Calculated properties

1. O–N bond scission in adsorbed NO on Mo(110) with an O precoverage of 10.7 × 10^14 cm⁻², slab cell with a surface area of 1.12 nm²: rev-vdW-DF2 (remark: this method missed its lab check on clean surfaces' barriers; the layer has a lower arrangement that the search missed; the barrier may be too high, as the path starts above the reactants' lowest state; the layer rearranges into a higher form than its reference, and a lower one may exist; no saddle was found on the path; the clean surface's value is doubtful) ΔE_max of the proposed path (covered − clean surface, gas-phase reference) 1.04 eV